We ran r2SCAN meta-GGA on GaN (gallium nitride) in P63mc (wurtzite phase, tensile loading in the [2-1-10] direction under 4 GPa constant confining pressure, remaining stresses relaxed, stress and strain measured from the hydrostatically compressed state) and found that its lateral strain in the [0001] direction at 26.2% elongation is -5.8 %.
When InP (indium phosphide) in F-43m (under [221] uniaxial tensile stress) is calculated with r2SCAN meta-GGA, the lateral strain normal to both the tensile axis and [1-10] at 1% elongation is -0.4 %, the lateral strain normal to both the tensile axis and [1-10] at 2.5% elongation is -1.1 %, the lateral strain normal to both the tensile axis and [1-10] at 5% elongation is -2.1 %, the lateral strain normal to both the tensile axis and [1-10] at 7.5% elongation is -3.3 %, the lateral strain normal to both the tensile axis and [1-10] at 10% elongation is -4.4 % and the lateral strain normal to both the tensile axis and [1-10] at 12.5% elongation is -5.6 %.
When an ordered alloy with P on 1 of 8 As sites in GaAs in F-43m (neutral Ga8As7P cell of symmetry F-43m, in tension along [111], other stresses relaxed) is calculated with r2SCAN meta-GGA, the lateral strain normal to both the tensile axis and [1-10] at 15% elongation is -1.3 % and the lateral strain normal to both the tensile axis and [1-10] at 17.5% elongation is -1.3 %.
When BaTiO3 in P4mm (tetragonal perovskite structure, in tension along [001], other stresses relaxed) is calculated with r2SCAN meta-GGA (remark: in r2SCAN the structure is unstable, or nearly so, even before it's strained; the structure may change to another form before the highest stress), the lateral strain normal to both the tensile axis and [100] at 12.5% elongation is -2.4 %, the lateral strain normal to both the tensile axis and [100] at 15% elongation is -2.8 %, the lateral strain normal to both the tensile axis and [100] at 17.5% elongation is -3.3 %, the lateral strain normal to both the tensile axis and [100] at 20% elongation is -3.7 %, the lateral strain normal to both the tensile axis and [100] at 22.5% elongation is -4.2 % and the lateral strain normal to both the tensile axis and [100] at 25% elongation is -4.6 %.
We ran r2SCAN meta-GGA on an ordered alloy with carbon at a site fraction x = 1/8 on the aluminum sublattice of AlN (aluminum nitride) in P63mc (wurtzite, charge-neutral Al7CN8 supercell, space group P3m1, uniaxial tension along [0001], other stress components relaxed) (remark: run without spin, though a magnetic state lies lower at the highest stress) and found that its lateral strain in the [2-1-10] direction at 1% elongation is -0.2 %, its lateral strain in the [2-1-10] direction at 2.5% elongation is -0.5 %, its lateral strain in the [2-1-10] direction at 5% elongation is -0.8 %, its lateral strain in the [2-1-10] direction at 6.2% elongation is -1.0 %, its lateral strain in the [2-1-10] direction at 7.5% elongation is -1.2 % and its lateral strain in the [2-1-10] direction at 8.1% elongation is -1.2 %.
We ran r2SCAN meta-GGA on TiSi2 (titanium disilicide) in Fddd (C54-type structure, setting with b < a < c, [001] tensile loading, remaining stresses relaxed to zero) (remark: past the first instability in r2SCAN) and found that its lateral strain normal to both the tensile axis and [100] at 10% elongation is -1.9 %, its lateral strain normal to both the tensile axis and [100] at 12.5% elongation is -2.3 %, its lateral strain normal to both the tensile axis and [100] at 15% elongation is -2.8 %, its lateral strain normal to both the tensile axis and [100] at 17.5% elongation is -3.1 %, its lateral strain normal to both the tensile axis and [100] at 20% elongation is -3.2 % and its lateral strain normal to both the tensile axis and [100] at 22.5% elongation is -3.3 %.
We ran r2SCAN meta-GGA on TiN (titanium nitride) in Fm-3m (stretched along [111] with all other stress components relaxed to a constant 8 GPa hydrostatic pressure, stress and strain in excess of their hydrostatic values) and found that its lateral strain normal to both the tensile axis and [1-10] at 1% elongation is -0.3 %, its lateral strain normal to both the tensile axis and [1-10] at 2.5% elongation is -0.6 %, its lateral strain normal to both the tensile axis and [1-10] at 5% elongation is -1.2 %, its lateral strain normal to both the tensile axis and [1-10] at 7.5% elongation is -1.7 %, its lateral strain normal to both the tensile axis and [1-10] at 10% elongation is -2.2 % and its lateral strain normal to both the tensile axis and [1-10] at 12.5% elongation is -2.6 %.
When Cu (copper) in Fm-3m (stretched along [111] with all other stress components relaxed to a constant 8 GPa hydrostatic pressure, stress and strain in excess of their hydrostatic values) is calculated with r2SCAN meta-GGA (remark: past the first instability in r2SCAN), the lateral strain normal to both the tensile axis and [1-10] at 27.5% elongation is -3.6 % and the lateral strain normal to both the tensile axis and [1-10] at 30% elongation is -3.8 %.
We ran r2SCAN meta-GGA on SiO2 in P3121 (α-quartz structure, in tension along [0001], other stresses relaxed) and found that its lateral strain in the [2-1-10] direction at 27.5% elongation is -6.7 %, its lateral strain in the [2-1-10] direction at 30% elongation is -7.5 %, its lateral strain in the [2-1-10] direction at 32.5% elongation is -8.2 %, its lateral strain in the [2-1-10] direction at 35% elongation is -8.9 %, its lateral strain in the [2-1-10] direction at 37.5% elongation is -9.5 % and its lateral strain in the [2-1-10] direction at 40% elongation is -10.1 %.
When Si3N4 (silicon nitride) in P63/m (β-Si3N4 type, [0001] tension, other stress components relaxed) is calculated with r2SCAN meta-GGA, the lateral strain in the [2-1-10] direction at 26.9% elongation is -7.4 %.
We ran r2SCAN meta-GGA on InAs (indium arsenide) in F-43m (under [100] uniaxial tensile stress) and found that its lateral strain normal to both the tensile axis and [010] at 30% elongation is -7.1 %, its lateral strain normal to both the tensile axis and [010] at 32.5% elongation is -7.8 %, its lateral strain normal to both the tensile axis and [010] at 35% elongation is -8.6 % and its lateral strain normal to both the tensile axis and [010] at 37.5% elongation is -10.1 %.
When Ge (germanium) in Fd-3m (uniaxial tension along [100] superimposed on a constant hydrostatic tensile stress of 2 GPa, other stress components relaxed, stress and strain relative to the hydrostatic state) is calculated with r2SCAN meta-GGA, the lateral strain normal to both the tensile axis and [010] at 15% elongation is -2.1 %, the lateral strain normal to both the tensile axis and [010] at 17.5% elongation is -2.3 %, the lateral strain normal to both the tensile axis and [010] at 20% elongation is -2.5 %, the lateral strain normal to both the tensile axis and [010] at 22.5% elongation is -2.8 %, the lateral strain normal to both the tensile axis and [010] at 25% elongation is -2.9 % and the lateral strain normal to both the tensile axis and [010] at 27.5% elongation is -3.3 %.